Simulation summary

crystal, space group, system, functional, remark, highest zone-center phonon frequency [cm⁻¹]
ordered LaSb₀.₈As₀.₂, "Immm, no. 71", -, SevenNet-0 (machine-learned potential), without LO-TO splitting, 128
Ba₃SiS, "Imma, no. 74", -, SG4, without LO-TO splitting, 250
C₄₀H₆₀N₂O₆, "P1̄, no. 2", at 4 GPa, PET-OMAD-S+D3(BJ) (machine-learned potential), without LO-TO splitting, 3157
Sr₄Al₅Cd, "Amm2, no. 38", -, SevenNet-0 (machine-learned potential), doubtful: it relaxed to a cell whose proportions differ from the given one's by over 8%; without LO-TO splitting, 302
BeCdSeTe, "P3m1, no. 156", -, DFT (PBEsol), without LO-TO splitting, 502
Sc₃AuGa₃Ge₂, "P6̄2m, no. 189", -, DFT (PBEsol), without LO-TO splitting, 244
ZnSiS, "P3m1, no. 156", -, rev-vdW-DF2, without LO-TO splitting, 334
ZrPtSi, "P6̄2m, no. 189", -, SevenNet-l3i5 (machine-learned potential), without LO-TO splitting, 345
OsO₂F₄, "P6₁, no. 169", "+1.5% biaxial strain in (0001), no Poisson relaxation", HSE06+D3(BJ), without LO-TO splitting, 1072
Al5N3O3, Pmm2, -, DFT (PBEsol), without LO-TO splitting, 1004
Ba2Ca2As2O, I4/mmm, -, MACE-MPA-0 (machine-learned potential), without LO-TO splitting, 305
ordered GaP₀.₈Sb₀.₂, "R3m, no. 160", -, PET-OMat-S (machine-learned potential), without LO-TO splitting, 360
Al₃B₃N₄As₂, "P3m1, no. 156", -, PET-OMAD-S (machine-learned potential), without LO-TO splitting, 1136
Pd₂ScTe₃, "P3̄m1, no. 164", -, MACE-MPA-0 (machine-learned potential), without LO-TO splitting, 182
PbSrSTe, "R3m, no. 160", -, PET-MAD-S 1.6+D3(BJ) (machine-learned potential), without LO-TO splitting, 188
BaSr₄Sc, "Amm2, no. 38", -, PET-OMat-S (machine-learned potential), without LO-TO splitting, 103